compound; symmetry; case; method; remark; result
tetragonal ordered Hf0.5Zr0.5SiO4; #119; +1% uniaxial deformation along [001]; HSE06@PBE; -; calculated energy gap 6.80 eV
hexagonal CoCuS2; #187; -; SevenNet-0 (machine-learned potential); doubtful: it includes the strain energy of another functional's geometry; E_form -0.09 eV per atom
hexagonal Ag3As2Ca3P; #174; -; PBEsol; doubtful; "elastic constant C44 47.92 GPa; Poisson's ratio (Hill) 0.249; polycrystalline P-wave velocity 4.794 km s⁻¹; polycrystalline shear wave velocity 2.773 km s⁻¹; Debye temperature from elastic wave velocities 337.1 K"
hexagonal BrMn2P; #187; in the unit cell of Cu2PBr; PBE; -; magnetization M 1.57 μB/atom
rhombohedral Cd2ClP; #160; in the unit cell of Cd2AsCl; PBE+D3(BJ); -; "average nearest-neighbour interatomic distance 2.574 angstrom; ⟨d_NN⟩ (P site, 4-fold coordination) 2.546 angstrom"
orthorhombic Cu2S2Se2W; #42; -; PBE+D3(BJ); -; calculated smallest valence-to-conduction band gap at the same k-point 1.352 eV
orthorhombic Ba4CrNaO6; #63; -; PBE+U; -; "a-axis lattice constant 13.96 angstrom; b lattice parameter 5.668 angstrom; c 11.48 angstrom"
Ta3Nb3Si4; Amm2; -; MACE-MPA-0 (machine-learned potential); -; compression modulus 233 GPa
trigonal Al2As3Ga4P3; #156; +1% uniaxial deformation along [11-20]; GFN1-xTB (tight binding); -; volume 22.8 Å3/atom
W2MoReSeS7; -; sheet; r²SCAN; -; magnetization M 0.07 μB/atom
MoSi2-type AlAu2; -; -; AM05; without LO-TO splitting; ω_max(Γ) 219 cm^-1
Cs4Cu6Te5; P31m; +2.4% biaxial strain in the (11-20) plane, other dimensions held; PBE; -; "E_strain 1.645 meV per atom; mean biaxial stress (tension positive) 0.309 GPa"
monoclinic ordered W0.5Mo0.5O3; #4; (001) biaxial strain, ε = +1.6%; PET-MAD-S 1.6 (machine-learned potential); -; volume 13.7 Å3/atom
hexagonal ordered Mo0.5W0.5Te2; #187; -; rev-vdW-DF2; -; volume 25.7 Å3/atom
hexagonal HfN2Si; #187; -; PBE; -; Fermi-level density of states 0.104 states/eV per atom
tetragonal NiSbSn3; #136; -; PBE; -; volume 23.6 Å3/atom